| compound | theory | remark | result |
|---|---|---|---|
| palmierite-type Ba3V2O8(01-12)/cubic InSb(110) interface | r²SCAN+rVV10 with HSE06 band edges | - | valence band offset ΔE_v (positive if lower in InSb) -3.44 eV; conduction band offset ΔE_c (positive if lower in InSb) 1.81 eV |
| P63/mmc MoTe2(0001) on P212121 BaGeO3(001) | r²SCAN+rVV10 with HSE06 band edges | - | valence band offset ΔE_v (positive if lower in BaGeO3) 1.93 eV; conduction band offset ΔE_c (positive if lower in BaGeO3) -2.37 eV |
| Pnma LaRhO3(001) on P-4m2 InGaP2(100) [zincblende (110)] | r²SCAN+rVV10 with HSE06 band edges | - | valence band offset ΔE_v (positive if lower in InGaP2) -0.491 eV; conduction band offset ΔE_c (positive if lower in InGaP2) -0.125 eV |
| P-31m InSiTe3(0001) on Fm-3m SrO(100) | r²SCAN+rVV10 with HSE06 band edges | - | valence band offset ΔE_v (positive if lower in SrO) 0.218 eV; conduction band offset ΔE_c (positive if lower in SrO) -3.68 eV |
| orthorhombic Te2SO7(110)/hexagonal MgTe(10-10) interface | r²SCAN+rVV10 with HSE06 band edges | - | valence band offset ΔE_v (positive if lower in MgTe) -2.51 eV; conduction band offset ΔE_c (positive if lower in MgTe) -0.793 eV |
| rhombohedral MoS2(0001)/rhombohedral ZnPdF6(01-12) interface | r²SCAN+rVV10 with HSE06 band edges | - | valence band offset ΔE_v (positive if lower in ZnPdF6) 3.31 eV; conduction band offset ΔE_c (positive if lower in ZnPdF6) 0.820 eV |
| P63/mmc LiO(11-20) on F-43m ZnS(110) | r²SCAN+rVV10 with HSE06 band edges | - | valence band offset ΔE_v (positive if lower in ZnS) -0.602 eV; conduction band offset ΔE_c (positive if lower in ZnS) 0.356 eV |
| tetragonal MgF2(100)/tetragonal K2HgO2(101) interface, coincidence cell 2 | r²SCAN+rVV10 with HSE06 band edges | - | valence band offset ΔE_v (positive if lower in K2HgO2) -6.98 eV; conduction band offset ΔE_c (positive if lower in K2HgO2) -0.637 eV |
| TiO2(100) (P4_2/mnm)/cubic CrN(100) interface | r²SCAN+rVV10 with HSE06 band edges | - | valence band offset ΔE_v (positive if lower in CrN) -1.97 eV; conduction band offset ΔE_c (positive if lower in CrN) -0.212 eV |
| tetragonal SrMoO4(001)/perovskite GdScO3(100) interface | r²SCAN+rVV10 with HSE06 band edges | 4f levels left out | valence band offset ΔE_v (positive if lower in GdScO3) -1.47 eV; conduction band offset ΔE_c (positive if lower in GdScO3) -2.57 eV |
| orthorhombic Ag2SO4(111)/hexagonal AlN(10-10) interface | r²SCAN+rVV10 with HSE06 band edges | - | valence band offset ΔE_v (positive if lower in AlN) -0.763 eV; conduction band offset ΔE_c (positive if lower in AlN) -3.25 eV |
| C2/c Bi2Ti4O11(20-1) on Fm-3m CaF2(111), fit 2 | r²SCAN+rVV10 with HSE06 band edges | - | valence band offset ΔE_v (positive if lower in CaF2) 3.02 eV; conduction band offset ΔE_c (positive if lower in CaF2) -2.92 eV |